Simulation summary

formula; space group; system; method; remark; result
YPd5Al2 intermetallic; Fmmm, no. 69; -; N12; doubtful; density of electronic states g(E) within roughly 0.4 eV on either side of the Fermi level 0.279 states/eV per atom
La4Y2Sb3P; Amm2, no. 38; -; DFT (r2SCAN); -; "density of electronic states g(E) within roughly 0.4 eV on either side of the Fermi level 0.774 states/eV per atom; mixing energy relative to La2YSb2 and La2YP2 in the P4/mbm structure 19.44 meV atom⁻¹"
niobium chromium phosphide NbCrP; P31m, no. 157; As dopant on a P site (next to 6 Cr and 3 Nb), 1 in 9; DFT (PBEsol); -; "density of electronic states g(E) within roughly 0.4 eV on either side of the Fermi level 0.708 states/eV per atom; net spin magnetic moment per cell 0.000 Bohr magnetons; largest single-site spin moment (m_max) 0.000 Bohr magnetons"
Au3Ag7In2 intermetallic; P3m1, no. 156; neutral Au on the Ag site (site 3 of 7), 48-atom cell; HSE12s; -; density of electronic states g(E) within roughly 0.4 eV on either side of the Fermi level 0.280 states/eV per atom
cobalt gallium boride Co21Ga2B6; Fm-3m, no. 225; -; HISS; doubtful: the cells may be in different spin or electronic states, so their differences needn't come from the stated change; "density of electronic states g(E) within roughly 0.4 eV on either side of the Fermi level 0.315 states/eV per atom; spin polarization around the Fermi energy -48.21 %; largest single-site spin moment (m_max) 2.338 Bohr magnetons"
yttrium ruthenium zinc carbide YRu2Zn2C; P4/mmm, no. 123; neutral Y-site vacancy, 24-atom cell; hybrid DFT (HSE06); -; density of electronic states g(E) within roughly 0.4 eV on either side of the Fermi level 0.341 states/eV per atom
lanthanum ruthenium rhodium arsenide LaRuRhAs2; I-4m2, no. 119; neutral La on the Ru site, 25-atom cell; DFT (r2SCAN); -; density of electronic states g(E) within roughly 0.4 eV on either side of the Fermi level 0.494 states/eV per atom
Sc2FePt intermetallic; Fm-3m, no. 225; Al dopant on a Fe site, 1 in 8; DFT (LDA); -; "density of electronic states g(E) within roughly 0.4 eV on either side of the Fermi level 0.583 states/eV per atom; largest single-site spin moment (m_max) 0.000 Bohr magnetons"
ordered Si0.5Ge0.125Sn0.375; P3m1, no. 156; -; MS2; -; density of electronic states g(E) within roughly 0.4 eV on either side of the Fermi level 0.024 states/eV per atom
MgHf12Al3 intermetallic; P4/mmm, no. 123; neutral H in an interstitial position, 32-atom cell; DFT (PBEsol); -; density of electronic states g(E) within roughly 0.4 eV on either side of the Fermi level 0.748 states/eV per atom
Au7Ag2; P-31m; neutral Au vacancy (next to 2 Ag and 10 Au), 27-atom cell; N12; doubtful; density of electronic states g(E) within roughly 0.4 eV on either side of the Fermi level 0.330 states/eV per atom
La2AgIn3 intermetallic; P3m1, no. 156; neutral In on the Ag site, 36-atom cell; DFT (r2SCAN); -; density of electronic states g(E) within roughly 0.4 eV on either side of the Fermi level 0.450 states/eV per atom